We ran r²SCAN+D3(BJ)-ATM on RbSnBr3 (rubidium tin tribromide) (space group #167) and found that its E_f is -1.48 eV atom⁻¹. We ran HSE06 hybrid DFT on LiRuPdIn (space group #216) and found that its V/N is 15.0 Å^3/atom. We ran PET-OMAD-S+D3(BJ) (machine-learned potential) on ordered CaSe0.8Te0.2 (space group #87) (-2% (001) biaxial strain) and found that its strain energy Es is 9.532 meV atom⁻¹ and its ⟨σ∥⟩ (tension positive) is -3.203 GPa. We ran DFT (PBEsol) on VRuRhPt (space group Pmmm) and found that its V/N is 13.5 Å^3/atom. When AgAuAl2O4 (space group #187) (+1% [0001] uniaxial strain) is calculated with r2SCAN meta-GGA, the average lateral strain is -0.192 %. When LiAuAl2S4 (space group #82) is calculated with DFT (PBEsol), the lowest Γ-point phonon frequency excluding acoustic modes (imaginary reported as negative) is 30.18 cm-1, the ε∞ (isotropic average) is 5.995, the directionally averaged long-wavelength refractive index is 2.449 and the birefringence Δn (ne − no) is -0.079. We ran DFT (PBEsol) on LiIn2SbTe2 (space group I-4m2) (+0.75% biaxial strain in the (110) plane) and found that its V/N is 33.3 Å^3/atom. When SrSn (space group #63) is calculated with WC, the density of states within about 0.2 eV of the Fermi energy is 0.484 states/eV per atom and the avg. Fermi velocity vF is 4.074 10⁵ m/s.